[optB88-vdW//rev-vdW-DF2] the reaction MoH2Cp2* + O* → MoH2(cyclo[CCHCHCHCH])(Cp)* + OH* on Mo(110) (remark: this method puts whole depositions too far uphill; an adsorbate's ring lies on the surface, and has nearly left its metal): reaction energy (each species adsorbed separately) = 0.36 eV
[rev-vdW-DF2//r²SCAN+rVV10] bare rutile-phase SnO2(110) slab, ligand transfer O* + TiF4 → O-TiF3* + F*, which hands F to a top Sn atom (originally bonded to 5 O), 1.29 nm² slab cell (remark: not checked against measurements; sensitive to the slab's thickness): adsorption energy before reaction (negative if bound) = -1.70 eV, reaction energy (from the separated reactants to the product) = -1.57 eV
[r²SCAN] F at the Σ5 (210)/[001] symmetric tilt GB in body-centred cubic W, replacing the least crowded tungsten atom, one solute atom for every 0.90 nm² (remark: this method missed its lab check; the solute relaxes over 1 Å off that site): segregation energy from a substitutional site in bulk W (negative if bound) = -1.59 eV
[LC-ωPBE-D3(BJ)/SMD//B3LYP-D4] hydrolysis of the Si–O bond in SiF3-OZr(OH)3 (zirconium silicate cluster model) by water in aqueous solution, microsolvated by 3 additional waters, in pure water, associative channel (remark: this method missed its lab check; the change with temperature is unreliable; the metal has fewer neighbors than in many solids, so may react far more easily than its film; the metal may hold too few waters; forms with a further bridge, which can be much lower, were left out): log10 of the Eyring rate per bond in s⁻¹ (80 °C, in pure water) = 5.8, log10 of the Eyring rate per bond in s⁻¹ (160 °C, in pure water) = 6.9
[LAK on r²SCAN geometries] amorphous indium gallium zinc oxide with an atomic ratio of In:Ga:Zn = 3:2:1, Ga atom (bonded to 4 O; 3.49 Å from the defect) at an O vacancy (charge +2; the missing O was bonded to 1 In, 1 Ga and 1 Zn; nearest metals Ga at 2.2 Å, In at 2.5 Å, Zn at 2.6 Å, In at 3.1 Å and Ga at 3.5 Å) (remark: such values missed their lab check; a learned potential made the glass): quadrupole coupling C_Q of ⁷¹Ga = -23.5 MHz
[HSE] 1T-hafnium disulphide, substitutional Re impurity at the Hf site (Re_Hf): emission width at 300 K (hole capture at charge -1) = 0.34 eV
[RPBE//rev-vdW-DF2] the reaction SiFI* → SiF* + I* on Si-terminated ZrSi2(021) (axes c < a < b) (remark: not checked against measurements): reaction energy (each species adsorbed separately) = -0.82 eV
[r²SCAN] amorphous Ga2O3, Ga atom (neighbours O at 1.79, 1.83, 1.86 and 2.02 Å; nearest metal Ga at 2.82 Å; 2.17 Å from the defect) at an O vacancy (charge +1; the missing O was bonded to 3 Ga; nearest metals Ga at 1.9 Å, Ga at 2.2 Å, Ga at 3.1 Å, Ga at 3.1 Å and Ga at 3.2 Å) (remark: not checked against measurements; a learned potential made the glass; this method's Ga and In couplings were 30 to 70% too small in two measured radicals; the isotropic part lacks core polarization; this form is never the stable one in HSE06): isotropic ⁶⁹Ga hyperfine coupling = 86.7 MHz, principal ⁶⁹Ga hyperfine value (smallest in size) = 81.1 MHz, principal ⁶⁹Ga hyperfine value (middle in size) = 81.5 MHz, principal ⁶⁹Ga hyperfine value (largest in size) = 97.5 MHz
[HISS] MgO (Fm-3m), Hf on Mg's site, net spin 0 μB at charge +2 and 1 μB at charge +1 (remark: the carrier changes its orbital on the way; such barriers missed their lab check, and real ones can be far lower): Marcus capture barrier (electron capture at charge +2) = 0.01 eV
[optB88-vdW//rev-vdW-DF2] splitting of surface-bound Si3H8 into adsorbed SiH3SiHSiH3 and one hydrogen adatom on the silicon-terminated (10-12) face of NbSi2 precovered with 6.5 bromine atoms per square nanometer, slab cell with a surface area of 1.53 nm² (remark: the same calculation in rev-vdW-DF2 missed its lab check on clean surfaces' barriers; the surface itself rearranges; the layer rearranges into a higher form than its reference, and a lower one may exist; the barrier may be far too high, as the top wasn't joined to the reactant; getting through the layer probably has a higher barrier; no saddle, as the path falls straight to the products): energy of the proposed path's top relative to the gas-phase reactant = 0.71 eV
[PBE0-D3(BJ)/SMD//B3LYP-D4] aqueous cleavage of the Ge-H bond of Ge(GeH3)3-H (a cluster model of germanium) by acid hydrolysis with H3O⁺, 3 additional explicit water molecules, 1 M etchant, direct pathway without adduct formation (remark: this method missed its lab check): Gibbs energy of the reactant complex relative to the separated reactants (25 °C) = 30.5 kJ/mol, Gibbs energy of the transition state relative to the separated reactants (Ge-O forms, Ge-H breaks and 2 H transfers, 25 °C) = 142.3 kJ/mol, Gibbs energy of the product complex relative to the separated reactants (25 °C) = 34.1 kJ/mol
[r²SCAN] monoclinic P21/c ZrO2 doped with 6.25% Sn on the cation sites, lattice-matched to the polar phase's (001) plane under 0% biaxial strain, own minimum-energy orientation, cation disorder from a single Zr30Sn2O64 SQS (remark: not checked against measurements): shortest edge of the pseudocubic cell = 5.068 Å, middle edge of the pseudocubic cell = 5.297 Å, longest edge of the pseudocubic cell = 5.302 Å
[PBEsol ΔSCF on r²SCAN+rVV10 geometries] hydroxylated anatase TiO2(001), with 4.7 terminal OH per nm², Cl atom (bonded to 2 F, and to O of the surface) of intact adsorbed ClF3, coverage 0.78 per nm² (remark: not checked against measurements; the real surface's full reconstruction is left out; partly dissociated, with a bond stretched by over 18%; less sure, as electrons probably drifted into a level that the hole pulls down; functionals disagree widely): core-level Cl 2p3/2 binding-energy shift (relative to Cl bonded to 3 F in gaseous ClF3) = -4.02 eV
[r²SCAN + T-matrix and Boltzmann transport] zinc telluride (F-43m, cubic), substitutional P impurity at the Te site (P_Te), charge state -1, free-carrier scattering neglected, defect concentration 1 × 10²⁰ cm⁻³ (remark: this method missed its lab check on dopants that give free carriers; the defect's scattering is probably a little low): reduction of the lattice thermal conductivity at 300 K = 21 %, added thermal resistivity at 300 K = 15 m K/kW
[rev-vdW-DF2] Ir-doped Ru(10-11) (one substitutional dopant, site 2.3 Å below the surface): height of Ir above the clean surface's top atoms = -2.29 Å, displacement of Ir from the lattice site = 0.01 Å, distance from Ir to the nearest Ru = 2.56 Å, Bader charge of Ir = -0.29 e, largest displacement of a host atom = 0.02 Å
[r²SCAN] a-Ga-Zn-O (cation ratio Ga:Zn = 1:2), O atom (bonded to 4 Zn; 3.09 Å from the defect) at an O vacancy (charge 0; the missing O was bonded to 1 Ga and 2 Zn; nearest metals Zn at 1.3 Å, Ga at 1.6 Å, Zn at 1.7 Å, Zn at 3.4 Å and Ga at 3.5 Å) (remark: not checked against measurements; a learned potential made the glass; with the core hole its sign may differ): initial-state O 1s binding-energy shift (relative to its element's mean in the defect-free film) = -0.44 eV, initial-state O 1s binding-energy shift (relative to the same atom without the defect) = -0.01 eV
[rev-vdW-DF2] CH3CHO(ads) on Ni(111) (remark: this method missed its lab check): adsorption energy (negative if bound) = -0.87 eV, formation energy (against CH4(g), H2O(g) and H2(g)) = 1.68 eV
[DLPNO-CCSD(T)/CBS//B3LYP-D4 plus ωB97M-V/SMD solvation] the aqueous cleavage of the Si-Si bond of Si(SiH3)2(OH)-SiH3 (a cluster model of silicon) by NH3, 3 further explicit waters, etchant at 1 mol/L, associative path (remark: this method missed its lab check; no saddle was found, so a constrained structure stands in for it): Gibbs energy of the first transition state relative to the separated reactants (Si-N forms, 25 °C) = 63.9 kJ/mol, Gibbs energy of the second transition state relative to the separated reactants (Si-Si breaks, 25 °C) = 130.2 kJ/mol
[HSE06 (relaxed in HSE06)] Cl on O's site in amorphous In-Ga-Zn oxide (In:Ga:Zn = 1:1:4), mean over sites (remark: a learned potential made the glass; not checked against measurements; a lower hop is often missed; one hop doesn't show how mobile it is): lowest single-hop barrier (charge +1, Cl moves to another place) = 1.32 eV
[LAK with a full core hole on r²SCAN geometries] amorphous InGaZnO4 (cooled at 3 K/ps), O atom (neighbours Ga at 1.85 Å (which has 4 O), In at 2.06 Å (5 O), In at 2.26 Å (5 O); 3.21 Å from the defect) at an O vacancy (charge 0; the missing O was bonded to 3 In and 1 Zn; nearest metals Zn at 1.7 Å, In at 1.8 Å, In at 2.6 Å, In at 3.1 Å and In at 3.3 Å) (remark: such values missed their lab check; a learned potential made the glass): shift of the onset of the O K-edge absorption (relative to the same atom without the defect) = -0.76 eV, shift of the centroid of the O K-edge absorption (relative to the same atom without the defect) = -0.06 eV
[r²SCAN+rVV10//rev-vdW-DF2] TiF4 adsorbed on Si-terminated C54-TiSi2(111) precovered with 5.9 I per nm², 1.36 nm² cell (remark: the same calculation in rev-vdW-DF2 missed its lab check on clean surfaces; the layer has a lower arrangement that the search missed): adsorption energy (negative if bound) = -0.30 eV, change in adsorption energy from the clean surface (positive if weaker) = -0.02 eV
[HSE] cubic gallium(III) arsenide, W at an interstitial site (W_i), charge +2, spin 1, about C3v symmetry, nucleus: As with 4 Ga at 2.38 to 2.47 Å, 5.07 Å from the atom with the most spin, mean of 3 alike (remark: the isotropic part lacks core polarization; in a test radical the isotropic part was over 25% off the all-electron value): principal ⁷⁵As hyperfine value (smallest in size) = 13.3 MHz, principal ⁷⁵As hyperfine value (middle in size) = 13.4 MHz, principal ⁷⁵As hyperfine value (largest in size) = 23.7 MHz
[r²SCAN-D4//ωB97X-D3(BJ)] the product complex of the gas-phase abstraction Ru(MeCp)2 + O → Ru(cyclo[C(CH2)CHCHCHCH])(MeCp) + OH, triplet (remark: not checked against measurements): enthalpy at 298 K relative to the separated reactants = -158.6 kJ/mol
[rev-vdW-DF2] SiH2CH3 adsorbed on Si-terminated tetragonal WSi2(112) precovered with 4.8 CH3 per nm², 1.24 nm² cell (remark: the surface itself rearranges): shortest bond from adsorbate Si to surface W = 2.52 Å, shortest bond from adsorbate Si to surface Si = 2.88 Å, shortest bond from adsorbate H to surface Si = 1.68 Å, C-H bond length within the adsorbate = 1.10 Å, C-Si bond length within the adsorbate = 1.91 Å, longest Si-H bond length within the adsorbate = 1.63 Å
[RPBE on rescaled r²SCAN geometries] titanium aluminide (P4/mmm, tetragonal), free-standing 1.83 nm thick (110) film, 13-layer film with Al termination top and bottom, indexed on the four-atom cell, 300 K, I ∥ [001] (remark: not checked against measurements; functionals differ widely on its moments): ballistic conductance per width = 14.2 G₀/nm, ballistic conductance per cross-sectional area = 0.594 ×10¹⁵ S/m², ratio to the bulk's ballistic conductance per area = 0.829, ratio to the bulk's conductivity (at the same constant relaxation time) = 0.731
[r²SCAN molecular dynamics] I-modified Cu(111) (1.5 I nm⁻² added to the bare surface), recoil ejection of I from the surface, outermost surface I, 3-fold coordinated to Cu, one run after a 3.231 eV kick straight out along the normal, lateral cell area 0.66 nm², 0 K: force pulling the I back (at 24.49 fs) = 1.50 eV/Å, force pulling the I back (at 53.04 fs) = 1.52 eV/Å, force pulling the I back (at 87.46 fs) = 1.18 eV/Å, force pulling the I back (at 123.33 fs) = 0.78 eV/Å, force pulling the I back (at 177.14 fs) = 0.36 eV/Å
[PBEsol on r²SCAN geometries] In interstitial in a-TaB2, initially placed in the largest voids and relaxed, averaged over sites (remark: the same calculation in r2SCAN missed its lab check; a learned potential made the glass; other atoms move most in some hops; single hops understate the barrier to diffusion): barrier of the easiest single hop = 2.39 eV, solution energy at the easiest hop's saddle (against bulk In) = 5.77 eV
[ωB97X-D3(BJ)] gas-phase formation of WF4I2 and HF from WF5I and HI by protonolysis: W-I distance (new bond in the first product) = 2.62 Å, W-I Mayer bond order (new bond in the first product) = 1.11, Hirshfeld charge on the W in the first product = 0.73 e, H-F distance (new bond in the second product) = 0.93 Å, H-F Mayer bond order (new bond in the second product) = 0.97
[HSE] alpha-Al2O3 (R-3c), Ga on Al's site next to a vacancy of Al, charge 0, spin 3/2, about C1 symmetry, nucleus: O with 4 Al at 1.86 to 2.07 Å, 4.82 Å from the atom with the most spin (remark: a state with opposed spins is lower; the ground state is unsure): isotropic ¹⁷O hyperfine coupling a = -11.3 MHz, axial ¹⁷O hyperfine coupling b (A∥ = a + 2b) = -8.22 MHz, quadrupole coupling eQVzz/h of ¹⁷O = 3.42 MHz, field-gradient asymmetry η = 0.73, net spin on the atom (in its Voronoi cell) = 0.141 electrons, net s spin on the atom (in its PAW sphere) = 0.005 electrons
[rev-vdW-DF2] reaction (Cp)* → cyclo[CCHCHCHCH]* + H* on Si-terminated PtSi(011) (axes b < a < c) precovered with 15.8 Si per nm², slab cell with a surface area of 1.58 nm² (remark: this method missed its lab check on clean surfaces' barriers; the surface itself rearranges; the layer rearranges into a higher form than its reference, and a lower one may exist; an adsorbed state may be short-lived; the search may have missed a lower arrangement of the layer): activation barrier from the adsorbed reactant = 1.44 eV
[DD-PBE0 on HSE06 geometries] 4H-SiC (P63mc), Sc on Si's site next to interstitial O, 4H polytype, charge +1, spin 1, on the quasi-cubic site of Si, about C1 symmetry (remark: such values missed their lab check; the ground state is unsure; not corrected for spin contamination; D's sign means little): zero-field splitting D (spin-spin part only) = 1265 MHz, size of the zero-field splitting E (spin-spin part only) = 373 MHz
[r²SCAN] amorphous In-Ga-Zn oxide (In:Ga:Zn = 1:2:1), In atom (bonded to 6 O; 3.68 Å from the defect) at interstitial H (charge -1; as H on metal; nearest metals Ga at 1.5 Å, Ga at 2.6 Å, Ga at 2.8 Å, Ga at 3.4 Å and Zn at 3.4 Å) (remark: such values missed their lab check, which had only other elements; a learned potential made the glass; usually not the lowest form at this charge; includes a lasting rearrangement of the glass): quadrupole coupling C_Q of ¹¹⁵In = 192 MHz, field-gradient asymmetry η = 0.42